Computed values

r2SCAN+rVV10 gives Na3SnBi2 (space group Imma, #74) a polarization-dependent reflectance difference (1064 nm) of 16 points. r2SCAN+rVV10 gives Mg3Zr4N7 (space group Cmmm, #65) a polarization-dependent reflectance difference (1064 nm) of 71 points. r2SCAN+rVV10 predicts that Tm3S4 (space group Pmmm) has a polarization-dependent reflectance difference (1064 nm) of 37 points. r2SCAN+rVV10 predicts that AgCuZnAlSe4 (space group I-4, #82) has a polarization-dependent reflectance difference (1064 nm) of 22 points. r2SCAN+rVV10 predicts that Cu4Se3S (space group P3m1, #156) has a polarization-dependent reflectance difference (1064 nm) of 3 points.